Simulation summary

crystal  space group  method  ΔE relative to R3m [meV atom⁻¹]
3C-SiC  F-43m  AM05  0.67